Task: estimate the LDA (VWN) result for cubic silver tantalate.
Answer: theoretical band gap 1.53 eV